Q: What does r2SCAN-D4//ωB97X-D3(BJ) give for the dissociation of C₂H₅Br into CH₃CHBr and H in the gas phase (parent molecule: bromoethane) (remark: not checked against measurements)?
A: The bond dissociation energy at 0 K is 3.92 eV.

Q: What does r2SCAN+rVV10 give for the reaction O-H* + SiMe2(tBu)(NMe2) → O-SiMe2(tBu)* + HNMe2 (SiMe2(tBu)(NMe2) = (tert-butyl)(dimethylamino)dimethylsilane) on amorphous SiO₂ surface bearing 4.1 OH groups per nm² (A = 1.45 nm² per cell) (remark: not checked against measurements; one patch of a glass that a learned potential made; the slab has a lower form)?
A: The reaction energy (from the separated reactants to the adsorbed products) is -1.51 eV, the reaction energy (from the separated reactants to the separated products) is -1.12 eV and the desorption energy of the gaseous product is 0.40 eV.

Q: What does PBEsol ΔSCF on r2SCAN+rVV10 geometries give for an N atom (in C3H10NSi; bonded to H and Si, and to Si of the surface) of reacted SiMe3(NHSiMe3) (split into C3H9Si (on Si) and C3H10NSi (on Si)) on clean Si(100)-p(2×2) surface with asymmetric dimers (coverage 0.85 × 10¹⁴ cm⁻²) (remark: its lab check passed, but had no case like this; other products may be lower)?
A: The core-level N 1s binding energy (from the vacuum level of the adsorbate-free surface, calibrated to one measured line) is 402.48 eV.

Q: What does HSE06+rVV10 on r2SCAN+rVV10 geometries give for single Mo atom on free-standing ML 1H-WSe₂ with one empty Se column (remark: the same calculation in r2SCAN+rVV10 missed its lab check)?
A: The binding energy (at its deepest site, against the free atom, positive if bound) is 3.49 eV, the energy relative to the free atom (at the transition state for passing through) is -1.77 eV, the energy relative to an adatom on the pristine sheet (at its deepest site) is -2.73 eV and the energy relative to an adatom on the pristine sheet (at the transition state for passing through) is -1.01 eV.

Task: estimate the scalar-relativistic r2SCAN result for the silicon–nickel neutral-atom pair in isolation (spin treatment: unrestricted, state: lowest found).
Answer: net number of unpaired spins (1.8 Å apart) 0.00

Task: estimate the harmonic transition-state theory on optB88-vdW//rev-vdW-DF2 result for AlH(CH₃)₂* → AlH(CH₃)* + CH₃* on Ru-precovered, Al-terminated RuAl(100) (22.3 Ru/nm²) (in-plane cell area 1.07 nm²) (remark: the same calculation in rev-vdW-DF2 missed its lab check on clean surfaces' barriers; the barrier may be far too high, as the path may not begin at the reactant's lowest pose; the program warned about an electronic state; the layer is metastable; may be too fast, as any rise to the separated fragments isn't counted; further bonds break past the saddle).
Answer: log10 of the reaction probability per collision from the gas (300 °C) 0.0

Q: What does r2SCAN molecular dynamics give for one impact of a neutral 25 eV Ar atom on bare W(110) surface (incident along the normal, on a line that passes 0.87 Å from W at the top and 0.84 Å from W 2.1 Å below the top, slab at 0 K) (remark: not checked against measurements; one trajectory, not a mean)?
A: The number of the slab's bonds left broken is 0.00.

Q: What does r2SCAN on r2SCAN+rVV10 geometries give for a C atom (in C2H6N; bonded to 3 H and N; one of 2 alike) of reacted Ta(NMe2)5 (split into C8H24N4Ta (on Co and Si) and C2H6N (on Si)) on clean Si-Co-Si trilayer-terminated CoSi₂(111) (coverage 0.91 × 10¹⁴ cm⁻²) (remark: other products may be lower)?
A: The Bader charge of C (ground state) is 0.35 e, the Bader charge of C (with the core hole, counting its charge) is -0.77 e, the adsorbate's gain of Bader electrons with the core hole (which overstates the charge transfer) is 0.51 and the range of the initial-state C 1s shifts over the like atoms (highest less lowest) is 0.08 eV.

Q: What does rev-vdW-DF2 give for Ta(CO)₂ on the Al-terminated (110) surface of Al₃Ta?
A: The net Bader charge on the adsorbate is -0.54 e, the work function change on adsorption (one adsorbate per 1.4 nm²) is 0.69 eV and the highest harmonic wavenumber of the adsorbate is 1899 cm-1.

Task: estimate the DFT-r2SCAN result for an O atom (bonded to 2 In, 1 Ga and 1 Zn at 2.02 to 2.12 Å) in non-crystalline In–Ga–Zn oxide with [In]:[Ga]:[Zn] = 2:1:2 (undefected host, quenched structure no. 2) (remark: such values missed their lab check; a learned potential made the glass).
Answer: quadrupole coupling C_Q of ¹⁷O -1.32 MHz and field-gradient asymmetry η 0.57

Q: What does r2SCAN+rVV10 give for an inhibitor layer of 2,2,6,6-tetramethyl-3,5-heptanedione (enol) (bound by Hthd + NH2* → C11H19O2* + NH3) on a-Si₃N₄ with 4.3 NH₂/nm² and 4.3 NH/nm² (A = 1.16 nm² per cell) (remark: this method missed its lab check on layers' densities and losses; one patch of a glass that a learned potential made; the slab has a lower form; this layer may not form)?
A: The reaction energy per added molecule (from 0 to 0.9 per nm²) is -0.50 eV, the reaction energy per added molecule (from 0.9 to 1.7 per nm²) is -0.44 eV and the reaction energy per added molecule (from 1.7 to 2.6 per nm²) is 3.53 eV.

Q: What does ωB97X-D3(BJ) give for the gas-phase silylation Ta((CH3)3CN)(N(CH3)2)3 + SiH4 → Ta((CH3)3CN)(N(CH3)2)2(SiH3) + HN(CH3)2?
A: The reaction entropy at 298 K and 1 bar is 55.6 J/(mol K) and the zero-point contribution to the reaction enthalpy is 10.3 kJ/mol.

Q: What does ωB97M-V//ωB97X-D3(BJ) give for the gas-phase dissociation Sb(NMe2)2 → Sb(NMe2) + NMe2 (remark: not checked against measurements; a ground state's spin is unsure)?
A: The bond dissociation energy at 0 K is 2.07 eV.

Q: What does r2SCAN+rVV10 give for SrTiO₃ crystallized in a perovskite lattice (0% biaxially strained (001) film, Cc structure) (remark: not checked against measurements; its symmetry isn't settled)?
A: The mean bond length of Sr is 2.743 Å, the shortest bond of Sr is 2.644 Å, the effective coordination number of Sr is 11.7, the largest displacement of Sr from its ideal site is 0.05 Å, the mean bond length of Ti is 1.949 Å and the shortest bond of Ti is 1.915 Å.

Task: estimate the DFT-HSE06 result for a Sn atom occupying a Si lattice site in sinoite (disilicon dinitride oxide) (ground-state configuration in each charge state) (remark: a doubtful state; not checked against measurements).
Answer: relaxation volume (charge -2, Fermi level at the valence band top) 17.1 Å³, relaxation volume (charge -2, Fermi level at the conduction band bottom) -1.4 Å³, slope of the formation energy with tensile biaxial strain in the (001) plane (charge -2, Fermi level at the valence band top) -232 meV/% and slope of the formation energy with tensile strain under uniaxial stress along [100] (charge -2, Fermi level at the valence band top) -110 meV/%

Q: What does rev-vdW-DF2 on r2SCAN+rVV10 geometries give for one Ca atom on free-standing graphene with a divacancy whose 4 rim atoms each carry one H (remark: not checked against measurements)?
A: The barrier to pass through the sheet from where it lands is 1.98 eV and the barrier to pass through the sheet from its deepest site is 2.04 eV.